First-principles data

1. Zr₃S [Cmcm, No. 63], (041) face: r²SCAN surface energy per unit area 1.48 J/m^2
2. TiRe2 [I4/mmm], (103) surface: r²SCAN surface energy per unit area 3.18 J/m^2
3. orthorhombic CaCl₂ [Pnnm, No. 58], (100) face: r²SCAN (remark: perhaps lowered by a distortion) surface energy per unit area 0.31 J/m^2
4. Cs2TeS4 [C2/m], (111) surface: r2SCAN+rVV10 surface energy per unit area 0.35 J/m^2
5. Cu₂MnSiSe₄ [Pmn2₁, No. 31], (110) face: r²SCAN surface energy per unit area 0.27 J/m^2
6. MoCoSi [Pnma], (210) surface: r²SCAN surface energy per unit area 2.47 J/m^2
7. Li₃CaGa₂ [C2/m, No. 12], (101̄) face: r²SCAN surface energy per unit area 0.59 J/m^2
8. BI3 [P63/m], (12-30) surface: r2SCAN+rVV10 surface energy per unit area 0.14 J/m^2
9. ZnSnSbP [Cc, No. 9], (111̄) face: r2SCAN+rVV10 surface energy per unit area 0.74 J/m^2
10. orthorhombic CaMoO₃, (121) face: r²SCAN surface energy per unit area 1.40 J/m^2
11. Cu₂InGaTe₄ [I4̄, No. 82], (100) face: r2SCAN+rVV10 surface energy per unit area 0.70 J/m^2
12. Fe6Ga [C2/m], (310) surface: r²SCAN surface energy per unit area 2.35 J/m^2
13. MnGa₂ [P4/mmm, No. 123], (111) face: r²SCAN surface energy per unit area 1.31 J/m^2
14. Ca₂MnF₆ [P3̄m1, No. 164], (011̄1) face: r2SCAN+U surface energy per unit area 0.46 J/m^2
15. Mg3Se2S [Cc], (010) surface: r2SCAN+rVV10 surface energy per unit area 0.69 J/m^2
16. P₂Cl₄ [P1̄, No. 2], (001) face: r2SCAN+rVV10 surface energy per unit area 0.10 J/m^2
17. Li₂MgHfO₄ [I4̄m2, No. 119], (101) face: r²SCAN surface energy per unit area 1.18 J/m^2
18. SiI2Br [C2/m], (131) surface: r2SCAN+rVV10 surface energy per unit area 0.12 J/m^2
19. Ba₂Ca₂As₂O [I4/mmm, No. 139], (001) face: r²SCAN surface energy per unit area 0.32 J/m^2
20. AgPF₆ [Fm3̄m, No. 225], (210) face: r2SCAN+rVV10 surface energy per unit area 0.18 J/m^2
21. TiCuSi [Pnma, No. 62], (101) face: r²SCAN surface energy per unit area 2.14 J/m^2
22. FeNiSi [Pnma], (112) surface: r²SCAN surface energy per unit area 2.00 J/m^2
23. MnPd₁₅Sn₄ [P4/mmm, No. 123], (113) face: r²SCAN surface energy per unit area 1.42 J/m^2
24. Y₃Ag [Pnma, No. 62], (120) face: r²SCAN surface energy per unit area 1.15 J/m^2
25. Rb₂NiO₂ [I4/mmm, No. 139], (211) face: r2SCAN+U surface energy per unit area 0.28 J/m^2
26. In₄GeS₄ [Pa3̄, No. 205], (111) face: r²SCAN surface energy per unit area 0.58 J/m^2
27. LiAlTiO4 [Imma], (001) surface: r²SCAN surface energy per unit area 1.29 J/m^2
28. cubic antiperovskite Na₃OI, (210) face: r²SCAN surface energy per unit area 0.52 J/m^2
29. CaCr₄C₄ [I4/m, No. 87], (110) face: r²SCAN surface energy per unit area 1.83 J/m^2
30. SnB₄O₇ [Pmn2₁, No. 31], (210) face: r²SCAN surface energy per unit area 0.75 J/m^2
31. Fe₅Co [Cmmm, No. 65], (120) face: r²SCAN surface energy per unit area 2.67 J/m^2
32. Mn2Fe3Al [Cmmm], (001) surface: r²SCAN surface energy per unit area 2.32 J/m^2